Computed values

When a Ga-on-B substitution in SrPt₂B (space group P3₂12, No. 153) (1 out of 9) is calculated with mBEEF, the density of states within about 0.4 eV of the Fermi level is 0.350 states/eV per atom. When the (110) facet of WNi₂ (space group Immm, No. 71) (film 8.5 angstroms in thickness) is calculated with r2SCAN, the work function is 5.05 eV. We ran vdW-DF2 on the (101̄0) facet of Sc₄AgCu₂Ga (space group R3̄m, No. 166) (film 4.0 angstroms in thickness) and found that its density of states within about 0.2 eV of the Fermi level is 1.192 states/eV per atom. When Fe₆SiGe₂ (space group P6̄2m, No. 189) is calculated with HSE06 (remark: doubtful: it includes the strain energy of another functional's geometry), the formation energy is 0.03 eV/atom. When Al₈Si (space group I4/mmm, No. 139) is calculated with r2SCAN-L (remark: doubtful: it includes the strain energy of another functional's geometry), the formation energy is 0.08 eV/atom. When Cu₅AgSn₂Sb₂ (space group Pm, No. 6) is calculated with PET-OMat-S (machine-learned potential), the volume is 18.2 Å³/atom. When the (110) facet of CaLa₂Zn (space group P4mm, No. 99) (film 7.7 angstroms in thickness) is calculated with rev-vdW-DF2, the density of states within about 0.2 eV of the Fermi level is 1.163 states/eV per atom. When a neutral Nb monovacancy in Mg₄AlNbO₈ (space group F4̄3m, No. 216) (56-atom host supercell) is calculated with PBEsol, the net spin moment of the cell is 5 μB and the largest spin moment on one atom is 0.742 μB. We ran PBEsol on Cr2Co3Ni3 (space group Fmmm) (remark: doubtful) and found that its bulk modulus is 231 GPa. We ran MACE-MPA-0 (machine-learned potential) on Ni substituting for Cu in LaCu4Ga (space group F-43m) (1 in 16) and found that its substitution energy is -0.24 eV. When a neutral Sn monovacancy in SnPtO₄ (space group P2/m, No. 10) (24-atom host supercell) is calculated with SOGGA (remark: doubtful: the moment doesn't fit the electron count, so bands are partly filled on this k-mesh), the computed gap between filled and empty levels is 0.000 eV. We ran r2SCAN+D4 on Zn substituting for Ga in LiCuGa2Se4 (space group I-42m) (1 in 10) (remark: doubtful: it includes the strain energy of another functional's geometry) and found that its substitution energy is 0.49 eV. We ran LDA on a neutral Se monovacancy (site 6 of 8) in Ta₂Sn₃S₂Se₈ (space group P3m1, No. 156) (45-atom supercell, referenced to the pure elements) (remark: doubtful: it includes the strain energy of another functional's geometry) and found that its formation energy is 1.25 eV. We ran LDA on the (010) facet of LaO₂ (space group C2/m, No. 12) (film 10.2 angstroms in thickness) and found that its computed band gap is 2.45 eV. When the (010) facet of Pd₅Au (space group C2/m, No. 12) (film 4.1 angstroms in thickness) is calculated with EAM (force field), the surface energy is 1.72 J/m2. When Pb₄MgTe₂SSe₂ (space group I4mm, No. 107) is calculated with PBEsol, the energy of mixing from Pb4MgS3Se2 and Pb4MgTe3Se2 in the I4mm structure is 32.57 meV/atom.